DFT results

With PBE0-D3(BJ)//ωB97X-D3(BJ), we obtain for the gas-phase oxidative addition Rh(MeCp) + CH3CH2I → Rh(C2H5)(MeCp)I (remark: the same calculation in ωB97M-V missed its lab check on activation energies; backside and radical paths weren't searched) a ΔH‡(298 K) relative to separated reactants on the triplet surface of -65.8 kJ/mol.